DFT results

When the δ-chromium(001) surface (12.9 Å film) is calculated with vdW-DF3-opt2 (remark: doubtful: it includes the strain energy of another functional's geometry), the specific surface energy is 3.8 J m⁻². In experiments on Cr (bcc, Im-3m), the mean surface energy is 2.2 J/m².

We ran AM05 on a palladium dopant on a cobalt site (next to 6 Co, 1 Ga and 6 Ge) in Co₄GaGe₃ (R3) (1 in 16) and found that its D(E) averaged from about 0.4 eV below to about 0.4 eV above EF is 0.724 states/eV per atom, its spin polarization P close to the Fermi level is -15.46 %, its cell spin magnetic moment is 2.487 μ_B and its maximum spin magnetic moment on a single atom is 0.194 μ_B.